Calculated properties

ScGa5Al2N8 in Cm, neutral N-site vacancy (site 1 of 8), 32-atom supercell, elemental reference states by r²SCAN => defect formation energy 4.77 eV